First-principles data

With r²SCAN+U, we obtain for ordered CoI0.5Br1.5 (P222_1, no. 17) a B_0 of 9 GPa.

With r²SCAN+U, we obtain for Sr7Cu4Tc6O21 (P-1, no. 2) a B_0 of 159 GPa.

Calculations on LiCoMn3O8 (P2_13, no. 198) with r²SCAN+U yield a B_0 of 134 GPa.

With r²SCAN+U, we obtain for double perovskite Ca2FeSbO6 a B_0 of 170 GPa.

With r2SCAN meta-GGA, we obtain for KMn2P2 (I4/mmm, no. 139) a B_0 of 31 GPa.

With r2SCAN meta-GGA, we obtain for BaCa2(AsO4)2 (R-3, no. 148) a B_0 of 88 GPa.

Measurements on TmTe (Fm-3m) find a bulk modulus of 46.5 GPa (298 K). With r2SCAN meta-GGA, we obtain for TmTe (P-6m2, no. 187) a B_0 of 68 GPa.

Calculations on CaY5Ni2N6 (P4mm) with GGA-PBEsol yield a B_0 of 150 GPa.

With r2SCAN meta-GGA, we obtain for Tl4Ca3O9 (Cm, no. 8) a B_0 of 116 GPa.

Calculations on LiBC (I4_1md, no. 109) with r2SCAN meta-GGA yield a B_0 of 202 GPa.

Calculations on La2Ti2O3Te2 (I4/mmm, no. 139) with r²SCAN+U yield a B_0 of 76 GPa.

With r²SCAN+U, we obtain for MgSn2VO6 (R3, no. 146) a B_0 of 165 GPa.